DFT results

According to RPBE, the migration of a substitutional Ni impurity atom into a neighboring V_Al in Al (space group Fm-3m) (migration path of 2.83 Å, initial-to-final site vector (0, 0.5, 0.5) in crystal coordinates) (remark: not checked against measurements) has a forward hop barrier of 0.74 eV.